DFT results

Compound	Space group	Case	Functional	Calculated band gap [eV]
Ru-Pd-Al-Sn compound Ru<sub>3</sub>Pd<sub>3</sub>Al<sub>5</sub>Sn	Cmm2, no. 35	-	LAK	0.00
Cu1 Fe1 Ga2 Ir2 Ti2	P-4m2, no. 115	-1.5% biaxial strain in the (001) plane, other dimensions held	AM05	0.00
Mg5Ag6Ga	Immm	-	HSE06	0.00
scandium titanium niobium germanide (Sc<sub>2</sub>TiNbGe<sub>2</sub>)	P-4m2, no. 115	-3% biaxial strain in the (001) plane	r²SCAN	0.00
Bi1 C2 Pb3 Y8	Amm2, no. 38	+1.6% biaxial strain in the (001) plane, other dimensions held	HSE06	0.00
barium strontium silver antimonide (BaSrAgSb)	F-43m, no. 216	on the lattice of BaSrAgBi	r²SCAN	0.40
Hf3Nb4N7	C2/m	-	r²SCAN	0.00
S3 Se1 W1 Zr1	Pm, no. 6	+3% uniaxial strain along [001]	HSE06	0.00